Rh [Fm-3m], randomly placed Ag atoms on Rh sites, 12.0 per 100 lattice sites by DFT (PBEsol) => shortest Ag–Ag distance 2.67 angstrom, shortest Ag–Rh distance 2.66 angstrom, shortest Rh–Rh distance 2.56 angstrom